Simulation summary

- clean Mo(110), reaction C6H6 → C6H5* + H* (by C-H scission), 1.12 nm² supercell: r2SCAN+rVV10 C–H separation at the saddle point for the bond that breaks 1.67 Å, lower bound on the imaginary frequency of the transition state 1106 cm-1, zero-point correction to the TS energy referenced to the separated reactants -0.28 eV
- substrate-free HfO2 film 6 cation layers thick, cut parallel to the (010) plane of the monoclinic P21/c crystal, after adsorption of 1 HF per 26 Å² on each of the two surfaces: r2SCAN+rVV10 (remark: not checked against measurements) average net cation charge from Bader analysis in cation layer 1 from the surface, mean of both surfaces 2.66 e, average net cation charge from Bader analysis in cation layer 2 from the surface, mean of both surfaces 2.65 e, average net cation charge from Bader analysis in cation layer 3 from the surface, mean of both surfaces 2.65 e
- non-crystalline InGaZnO4, O atom (bonded to 1 In, 1 Ga and 2 Zn; 3.44 Å from the defect) at an O vacancy (charge +2; the missing O was bonded to 2 In, 1 Ga and 1 Zn; nearest metals Zn at 2.5 Å, In at 2.5 Å, Ga at 2.7 Å, In at 2.8 Å and Zn at 3.1 Å): LAK on r2SCAN geometries (remark: such values missed their lab check; a learned potential made the glass; the sign means little, as η is near 1) ¹⁷O quadrupole coupling constant (C_Q) -2.89 MHz
- amorphous SiO2 surface bearing 4.1 OH groups per nm², bis(acetylacetonato)dicarbonylruthenium adsorbed on a full inhibitor layer of bis(dimethylamino)dimethylsilane (bound by SiMe2(NMe2)2 + H* → SiC4H12N* + C2H7N; 2.1 per nm²), less one molecule per cell,, 1.45 nm² supercell: HSE06-D3(BJ)//r2SCAN+rVV10 (remark: not checked against measurements; one patch of a glass that a learned potential made; the reference layer relaxed to a lower form; the slab has a lower form) adsorption energy of the intact molecule, negative when bound -1.19 eV